r2SCAN predicts that V_OH defect (one H inside an O vacancy) in a-In-Ga-Zn-O with In:Ga:Zn = 1:1:4 (charge +1, with H bonded to Zn at 1.74 Å, Zn at 1.77 Å, Zn at 2.15 Å, and 2.95 Å from the nearest O) (remark: a learned potential made the glass; this method's wavenumbers just missed their lab check) has a wavenumber of the stiffest harmonic H mode of 1206 cm⁻¹ and a Bader charge of the hydrogen atom of -0.45 e.

r2SCAN predicts that a single H substituting for one O in amorphous In–Ga oxide of composition In:Ga = 1:5 (charge -1, with H bonded to Ga at 1.57 Å, and 2.74 Å from the nearest O) (remark: a learned potential made the glass; this method's wavenumbers just missed their lab check) has a wavenumber of the stiffest harmonic H mode of 1838 cm⁻¹ and a Bader charge of the hydrogen atom of -0.44 e.

r2SCAN gives H interstitial defect in amorphous InGaZnO4 (charge -1, with H bonded to Zn at 1.62 Å, In at 1.90 Å, and 2.70 Å from the nearest O) (remark: a learned potential made the glass; this method's wavenumbers just missed their lab check) a wavenumber of the stiffest harmonic H mode of 1737 cm⁻¹ and a Bader charge of the hydrogen atom of -0.44 e.

r2SCAN predicts that V_OH defect (one H inside an O vacancy) in a-In-Ga-Zn-O with In:Ga:Zn = 1:4:1 (charge +1, with H bonded to Ga at 1.70 Å, Ga at 1.70 Å, and 2.69 Å from the nearest O) (remark: a learned potential made the glass; this method's wavenumbers just missed their lab check) has a wavenumber of the stiffest harmonic H mode of 1658 cm⁻¹ and a Bader charge of the hydrogen atom of -0.46 e.

r2SCAN gives a single H substituting for one O in amorphous In–Hf oxide of composition In:Hf = 5:1 (charge -1, with H bonded to In at 1.86 Å, In at 1.95 Å, and 2.50 Å from the nearest O) (remark: a learned potential made the glass; this method's wavenumbers just missed their lab check) a wavenumber of the stiffest harmonic H mode of 1368 cm⁻¹ and a Bader charge of the hydrogen atom of -0.48 e.

r2SCAN gives an O vacancy holding one H in amorphous Ga-Zn oxide (Ga:Zn = 1:2) (charge -1, with H bonded to Zn at 1.59 Å, Zn at 1.65 Å, and 2.64 Å from the nearest O) (remark: a learned potential made the glass; this method's wavenumbers just missed their lab check) a wavenumber of the stiffest harmonic H mode of 1792 cm⁻¹ and a Bader charge of the hydrogen atom of -0.42 e.

r2SCAN predicts that H interstitial defect in amorphous In2O3 (charge -1, with H bonded to In at 1.91 Å, In at 1.98 Å, and 2.51 Å from the nearest O) (remark: a learned potential made the glass; this method's wavenumbers just missed their lab check) has a wavenumber of the stiffest harmonic H mode of 1299 cm⁻¹ and a Bader charge of the hydrogen atom of -0.46 e.

r2SCAN predicts that a single H substituting for one O in amorphous Ga–Zn oxide of composition Ga:Zn = 2:1 (charge +1, with H bonded to Ga at 1.57 Å, and 2.66 Å from the nearest O) (remark: a learned potential made the glass; this method's wavenumbers just missed their lab check) has a wavenumber of the stiffest harmonic H mode of 1863 cm⁻¹ and a Bader charge of the hydrogen atom of -0.41 e.

r2SCAN predicts that V_OH defect (one H inside an O vacancy) in a-In-Ga-Zn-O with In:Ga:Zn = 1:2:1 (charge +1, with H bonded to Ga at 1.61 Å, In at 1.92 Å, and 2.56 Å from the nearest O) (remark: a learned potential made the glass; this method's wavenumbers just missed their lab check) has a wavenumber of the stiffest harmonic H mode of 1853 cm⁻¹ and a Bader charge of the hydrogen atom of -0.48 e.

r2SCAN predicts that a-Ga-Zn-O (Ga:Zn = 5:1) containing an H_i defect (charge -1, with H bonded to Ga at 1.54 Å, and 2.56 Å from the nearest O) (remark: a learned potential made the glass; this method's wavenumbers just missed their lab check) has a wavenumber of the stiffest harmonic H mode of 1997 cm⁻¹ and a Bader charge of the hydrogen atom of -0.38 e.

r2SCAN gives a single H substituting for one O in amorphous In–W oxide of composition In:W = 14:1 (charge -1, with H bonded to W at 1.76 Å, In at 2.30 Å, and 2.29 Å from the nearest O) (remark: a learned potential made the glass; this method's wavenumbers just missed their lab check) a wavenumber of the stiffest harmonic H mode of 1702 cm⁻¹ and a Bader charge of the hydrogen atom of -0.40 e.

r2SCAN predicts that V_OH defect (one H inside an O vacancy) in a-In-Ga-Sn-O with In:Ga:Sn = 4:1:1 (charge +1, with H bonded to Ga at 1.77 Å, In at 1.90 Å, and 2.46 Å from the nearest O) (remark: a learned potential made the glass; this method's wavenumbers just missed their lab check) has a wavenumber of the stiffest harmonic H mode of 1399 cm⁻¹ and a Bader charge of the hydrogen atom of -0.47 e.